At the DFT-LDA level, CdCuO2 [P3m1] (+2.4% uniaxial strain along [0001], other dimensions held) (remark: doubtful) shows an energy relative to the unstrained cell of 5.532 meV/atom and a uniaxial stress, positive in tension of 5.393 GPa.

At the MACE-MPA-0 (machine-learned potential) level, CrMnPGe [Cm, monoclinic] (-1% [100] uniaxial strain) (remark: doubtful: it relaxed to a cell whose proportions differ from the given one's by over 8%) shows an energy relative to the unstrained cell of 0.319 meV/atom and a uniaxial stress, positive in tension of -0.825 GPa.

According to PET-OMat-S (machine-learned potential), InGa4AlSb6 [Cm] (+3% biaxial strain in the (001) plane) has an energy relative to the unstrained cell of 13.01 meV/atom and a mean in-plane stress, positive in tension of 2.147 GPa.

At the SevenNet-0 (machine-learned potential) level, TaReS2Te2 [Imm2] (-1.5% biaxial strain in the (010) plane) (remark: doubtful: it relaxed to a cell whose proportions differ from the given one's by over 8%) shows an energy relative to the unstrained cell of 1.572 meV/atom and a mean in-plane stress, positive in tension of -0.697 GPa.